Simulation summary

Task: estimate the r2SCAN meta-GGA result for a two-dimensional crystal of ordered GeSe0.5Te0.5 (biaxially strained in-plane by +0.75%) (remark: doubtful).
Answer: ionisation energy 4.29 eV

Q: What does DFT (PBEsol) give for a two-dimensional crystal of In2Te3?
A: The ionisation energy is 5.10 eV.

Q: What does r²SCAN+D3(BJ) give for a two-dimensional crystal of monoclinic ordered WS1.5Te0.5 in C2/m, monoclinic (3 layers thick) (remark: doubtful)?
A: The ionisation energy is 5.39 eV.

Q: What does DFT (PBEsol) give for the (0001) surface of BiF3 in P-3c1 (7.2 Å film)?
A: The ionisation energy is 8.39 eV.

Task: estimate the TASK result for the (11-20) surface of trigonal ZnCdMgSe3 in P3m1, trigonal (thickness t = 10.4 Å).
Answer: ionisation energy 6.10 eV

Q: What does r2SCAN meta-GGA give for the (001) surface of cubic ordered Si0.5Sn0.5 in I213, cubic (d_slab = 3.6 Å, hydrogen termination)?
A: The ionisation energy is 4.90 eV.

Q: What does r²SCAN+rVV10 give for the (100) surface of tetragonal BiGaNi2Hf2 in I-42d, tetragonal (thickness t = 8.5 Å)?
A: The ionisation energy is 4.12 eV.

Task: estimate the HSE06 hybrid DFT result for the (110) surface of PtO2 in Pa-3 (10.4 Å film).
Answer: ionisation energy 7.07 eV

Q: What does DFT (PBEsol) give for the (11-20) surface of hexagonal AuAgCa2As2 in P-6m2, hexagonal (thickness t = 8.8 Å)?
A: The ionisation energy is 4.09 eV.

Q: What does HSE06@PBE give for the (010) surface of orthorhombic ordered Sn0.5Si0.5O2 in Cmmm, orthorhombic (thickness t = 9.7 Å)?
A: The ionisation energy is 8.29 eV.

Task: estimate the r2SCAN meta-GGA result for the (100) surface of RbAgO2 in C2/c (16.3 Å film).
Answer: ionisation energy 5.32 eV

Task: estimate the rev-vdW-DF2 result for the neutral v_Te defect in a sheet of ordered InTe0.5S0.5 (36-atom host supercell) (remark: doubtful).
Answer: ionisation energy 5.83 eV